Computed values

amorphous oxide with a metal composition of In:Ga:Zn = 1:1:2, O atom (neighbours Ga at 1.84 Å (which has 4 O), Ga at 1.88 Å (4 O), Zn at 1.95 Å (4 O)), quenched, defect-free, sample ID 7, 1 eV broadening applied, energy calibrant: measured ZnO peak by LAK with a full core hole on r2SCAN geometries (remark: not checked against measurements; a learned potential made the glass) -> O K-edge absorption cross section at the 1st of 2 peaks 1.15 Mb, σ_abs at O K-edge peak 2 of 2 0.56 Mb
amorphous indium-gallium oxide (1:5 In:Ga), O atom (neighbours Ga at 1.87 Å (which has 5 O), Ga at 1.97 Å (4 O), In at 2.03 Å (6 O); 3.56 Å from the defect) at an O vacancy (charge 0; the missing O was bonded to 4 Ga; nearest metals Ga at 1.9 Å, Ga at 1.9 Å, Ga at 2.4 Å, Ga at 2.8 Å and Ga at 3.1 Å), 1 eV smearing, energy calibration from the experimental ZnO peak position by r2SCAN with half a core hole (remark: not checked against measurements; a learned potential made the glass; includes a lasting rearrangement of the glass) -> O K-edge absorption cross section at the 1st of 4 peaks 0.79 Mb, σ_abs at O K-edge peak 2 of 4 1.14 Mb, σ_abs at the 3rd of 4 O K-edge peaks 0.74 Mb, oxygen K-edge X-ray absorption cross section at peak 4 of 4 0.49 Mb
amorphous In-Zn oxide (In:Zn = 1:3), O atom (neighbours Zn at 1.94 Å (which has 4 O), Zn at 1.95 Å (5 O), Zn at 1.96 Å (4 O), Zn at 2.04 Å (4 O)), defect-free, quenched sample 7, 1 eV broadening, energy scale calibrated to ZnO's measured peak by r2SCAN with a full core hole (remark: not checked against measurements; a learned potential made the glass) -> O K-edge absorption cross section at the 1st of 4 peaks 0.91 Mb, σ_abs at O K-edge peak 2 of 4 0.93 Mb, σ_abs at the 3rd of 4 O K-edge peaks 0.61 Mb, oxygen K-edge X-ray absorption cross section at peak 4 of 4 0.42 Mb
amorphous In-Zn oxide (In:Zn = 1:2), O atom (neighbours Zn at 1.99 Å (which has 4 O), Zn at 2.07 Å (4 O), In at 2.10 Å (5 O), In at 2.11 Å (5 O)), defect-free, quenched sample 6, 1 eV broadening, energy scale calibrated to ZnO's measured peak by LAK with a full core hole on r2SCAN geometries (remark: not checked against measurements; a learned potential made the glass) -> O K-edge absorption cross section at the 1st of 3 peaks 0.90 Mb, σ_abs at O K-edge peak 2 of 3 0.71 Mb, σ_abs at the 3rd of 3 O K-edge peaks 0.76 Mb